DFT results

At the PBEsol level, Ag-doped Σ7 (321)[-111] symmetric tilt grain boundary in fcc Cu (one impurity atom per 0.96 nm²) (remark: the same calculation in r2SCAN missed its lab check) shows an energy change on moving the solute from a substitutional site in bulk Cu to the most stable segregation site of -0.54 eV.